Simulation summary

perovskite SrZrO3 with 1 Zr replaced by In and 1 O by F in a supercell of 8 formula units, lowest-energy configuration found, zero stress, space group P1; r²SCAN+rVV10 (remark: not checked against measurements); ⟨Sr–X⟩ bond length: 2.657 angstrom; shortest Sr bond length: 2.472 angstrom; effective coordination number (ECN) of strontium: 7.6; maximum deviation of strontium from its ideal crystallographic position: 0.22 angstrom; ⟨Zr–X⟩ bond length: 2.095 angstrom; shortest Zr bond length: 1.955 angstrom